crystal & case & method & remark & result \\
\hline
amorphous In-Ga-Zn oxide (In:Ga:Zn = 1:4:1) & O atom (bonded to 1 In and 2 Ga at 1.92 to 2.20 Å), defect-free, quenched sample 4 & HSE06 on r2SCAN geometries & such values missed their lab check; a learned potential made the glass & quadrupole coupling C_Q of ¹⁷O 3.42 MHz \\
amorphous indium gallium zinc oxide with an atomic ratio of In:Ga:Zn = 1:2:1 & O atom (bonded to 1 In, 1 Ga and 2 Zn; 2.73 Å from the defect) at an O vacancy with one H 3.9 Å away (charge -1; as H on metal; the missing O was bonded to 1 In, 2 Ga and 1 Zn; the metals nearest to the vacant site are Ga at 1.8 Å, In at 2.0 Å, In at 2.2 Å, Zn at 2.5 Å and In at 3.2 Å) & HSE06 on r2SCAN geometries & such values missed their lab check; a learned potential made the glass; the structure isn't a minimum in HSE06; metals trap two of the electrons, and in HSE06 such forms are almost never as stable as charge +1 & quadrupole coupling C_Q of ¹⁷O -2.22 MHz \\
amorphous InZnO_x (In/Zn = 2/1) & O atom (bonded to 3 In; to 3 In and 1 Zn without the defect; 2.62 Å from the defect) at an O vacancy (charge 0; the missing O was bonded to 4 In; nearest metals In at 1.4 Å, In at 2.0 Å, In at 2.4 Å, In at 2.8 Å and Zn at 3.7 Å) & r²SCAN & such values missed their lab check; a learned potential made the glass & quadrupole coupling C_Q of ¹⁷O 4.46 MHz; field-gradient asymmetry η 0.40 \\
amorphous indium gallium zinc oxide with an atomic ratio of In:Ga:Zn = 2:1:2 & O atom (bonded to 2 In and 1 Ga; 3.70 Å from the defect) at an O vacancy holding one H (charge +1; as H on metal; the missing O was bonded to 1 In, 1 Ga and 1 Zn; nearest metals Ga at 1.7 Å, In at 2.3 Å, Zn at 2.4 Å, In at 3.3 Å and Zn at 3.3 Å) & HSE06 on r2SCAN geometries & such values missed their lab check; a learned potential made the glass & quadrupole coupling C_Q of ¹⁷O 5.33 MHz \\
amorphous GaZnO_x (Ga/Zn = 1/2) & O atom (bonded to 1 Ga and 2 Zn; 3.90 Å from the defect) at an O vacancy (charge +2; the missing O was bonded to 2 Ga and 1 Zn; nearest metals Zn at 2.8 Å, Ga at 2.9 Å, Ga at 3.0 Å, Zn at 3.0 Å and Ga at 3.3 Å) & r²SCAN & such values missed their lab check; a learned potential made the glass; includes a lasting rearrangement of the glass; the sign means little, as η is near 1 & quadrupole coupling C_Q of ¹⁷O 4.80 MHz; field-gradient asymmetry η 0.94 \\
amorphous InGaO_x (In/Ga = 1/2) & O atom (bonded to 1 In and 2 Ga at 1.82 to 2.18 Å), defect-free, quenched sample 8 & HSE06 on r2SCAN geometries & such values missed their lab check; a learned potential made the glass & quadrupole coupling C_Q of ¹⁷O 6.29 MHz \\
amorphous In-Ga-Zn oxide (In:Ga:Zn = 1:3:2) & O atom (bonded to 2 In and 1 Ga; 2.67 Å from the defect) at an O vacancy (charge +2; the missing O was bonded to 2 In and 1 Ga; nearest metals In at 2.2 Å, Ga at 2.8 Å, In at 3.0 Å, Zn at 3.2 Å and Ga at 3.3 Å) & HSE06 on r2SCAN geometries & such values missed their lab check; a learned potential made the glass; the sign means little, as η is near 1 & quadrupole coupling C_Q of ¹⁷O -2.71 MHz \\
amorphous indium gallium zinc oxide with an atomic ratio of In:Ga:Zn = 3:2:1 & O atom (bonded to 3 In; 2.97 Å from the defect) at an O vacancy (charge 0; the missing O was bonded to 1 In, 1 Ga and 1 Zn; nearest metals Zn at 1.5 Å, Ga at 1.7 Å, In at 2.5 Å, In at 3.1 Å and Ga at 3.4 Å) & HSE06 on r2SCAN geometries & such values missed their lab check; a learned potential made the glass & quadrupole coupling C_Q of ¹⁷O 5.86 MHz \\